First-principles data

PBEsol gives a random distribution of Ar on the Si sublattice of orthorhombic TiSi2 (space group Fddd) (Si-site fraction 9%, overall site fraction 6.2/100) (remark: many defects may have changed form on relaxing) a shortest Ar–Ar distance of 2.65 Å, a shortest Ar–Ti distance of 2.31 Å, a shortest Ar–Si distance of 2.68 Å, a shortest Ti–Ti distance of 2.84 Å, a shortest Ti–Si distance of 2.42 Å and a shortest Si–Si distance of 2.32 Å.